Calculated properties

Formula & Symmetry & Theory & Result & experimental value \\
\hline
Ba₄PdH₂F₆ & I4/mmm & r2SCAN+rVV10 & D_calc 5.23 g/cc; E_compound − E_competing phases 19 meV per atom; cohesive energy of the solid 4.89 eV per atom & - \\
NaBaVO₄ & P3m1 & DFT-r2SCAN & D_calc 4.26 g/cc; E_compound − E_competing phases 20 meV per atom; cohesive energy of the solid 5.55 eV per atom & - \\
MgNiH6 & P42/mmc & DFT-r2SCAN & D_calc 2.39 g/cc; E_compound − E_competing phases 66 meV per atom; cohesive energy of the solid 2.61 eV per atom & - \\
ordered Zr₀.₅Ti₀.₅S & P-6m2 & DFT-r2SCAN & D_calc 5.14 g/cc; E_compound − E_competing phases 21 meV per atom; cohesive energy of the solid 5.80 eV per atom; N(EF) 0.10 per eV per atom & - \\
FeWCl₅ & C2/m & r2SCAN+U+rVV10 & D_calc 4.25 g/cc; E_compound − E_competing phases 14 meV per atom & - \\
AuInTe₂ & P4₂/mbc & r2SCAN+rVV10 & D_calc 7.77 g/cc; E_compound − E_competing phases 73 meV per atom; cohesive energy of the solid 3.07 eV per atom; N(EF) 0.01 per eV per atom & - \\
Y₄Co₃Al₅ & P-6m2 & DFT-r2SCAN & D_calc 4.98 g/cc; E_compound − E_competing phases 79 meV per atom; cohesive energy of the solid 4.42 eV per atom; N(EF) 0.77 per eV per atom & - \\
ScPtAu & I4mm & DFT-r2SCAN & D_calc 13.68 g/cc; cohesive energy of the solid 5.36 eV per atom; N(EF) 0.47 per eV per atom & - \\
MnTcO₃ & R3c & DFT-r2SCAN & D_calc 6.09 g/cc; E_compound − E_competing phases 35 meV per atom; cohesive energy of the solid 5.37 eV per atom & - \\
arsenopyrite-type RhP2 & P21/c & DFT-r2SCAN & D_calc 6.04 g/cc; E_compound − E_competing phases -38 meV per atom; cohesive energy of the solid 4.81 eV per atom & density 6.12 g/cm³ (arsenopyrite, 298 K) \\
Nb₂RhB₂H & P4/mbm & DFT-r2SCAN & D_calc 8.43 g/cc; E_compound − E_competing phases 83 meV per atom; cohesive energy of the solid 6.06 eV per atom; N(EF) 0.50 per eV per atom & - \\
Si₃H₃OBr₇·2H₂O & P1 & r2SCAN+D4 & D_calc 2.70 g/cc; E_compound − E_competing phases 163 meV per atom & - \\